Simulation summary

When Ba3FeS5 (Pnma) is calculated with r²SCAN+rVV10, the mean Bader charge (Ba) is 1.49 e, the mean Bader charge (Fe) is 1.12 e and the mean Bader charge (S) is -1.12 e. When Rb3CeSc3Se8 (R-3m) is calculated with r²SCAN+rVV10, the mean Bader charge (Rb) is 0.80 e, the mean Bader charge (Ce) is 1.84 e, the mean Bader charge (Sc) is 1.82 e and the mean Bader charge (Se) is -1.21 e. We ran DFT-r2SCAN on Cu2TiGa (Fm-3m) and found that its mean Bader charge (Cu) is -0.61 e, its mean Bader charge (Ti) is 1.35 e and its mean Bader charge (Ga) is -0.13 e. We ran DFT-r2SCAN on delafossite YbAgO2 and found that its mean Bader charge (Ag) is 0.49 e, its mean Bader charge (Yb) is 2.13 e and its mean Bader charge (O) is -1.31 e. We ran DFT-r2SCAN on Pd4AuSb (C2/m) and found that its mean Bader charge (Pd) is -0.11 e, its mean Bader charge (Au) is -0.25 e and its mean Bader charge (Sb) is 0.69 e. When Pb4ScSb3O13 (R3m) is calculated with DFT-r2SCAN, the mean Bader charge (Pb) is 1.39 e, the mean Bader charge (Sc) is 2.15 e, the mean Bader charge (Sb) is 3.10 e and the mean Bader charge (O) is -1.31 e. We ran r²SCAN+rVV10 on BaAg2SiTe3Se (P1) and found that its mean Bader charge (Ag) is 0.18 e, its mean Bader charge (Ba) is 1.45 e, its mean Bader charge (Si) is 1.27 e, its mean Bader charge (Te) is -0.67 e and its mean Bader charge (Se) is -1.08 e. We ran r²SCAN+U on CsPdPuCl6 (P312) and found that its mean Bader charge (Cs) is 0.91 e, its mean Bader charge (Pd) is 0.88 e, its mean Bader charge (Pu) is 2.08 e and its mean Bader charge (Cl) is -0.64 e. When MgAl8 (I4/mmm) is calculated with DFT-r2SCAN, the mean Bader charge (Mg) is 1.54 e and the mean Bader charge (Al) is -0.19 e. When TiBi4 (P4/mcc) is calculated with r²SCAN+rVV10, the mean Bader charge (Ti) is 0.97 e and the mean Bader charge (Bi) is -0.24 e. When Ba3In2Al3 (P63/mmc) is calculated with DFT-r2SCAN, the mean Bader charge (Ba) is 1.10 e, the mean Bader charge (In) is -1.29 e and the mean Bader charge (Al) is -0.25 e. When RhRuNbO6 (P-31c) is calculated with DFT-r2SCAN, the mean Bader charge (Rh) is 1.36 e, the mean Bader charge (Ru) is 1.98 e, the mean Bader charge (Nb) is 2.78 e and the mean Bader charge (O) is -1.02 e.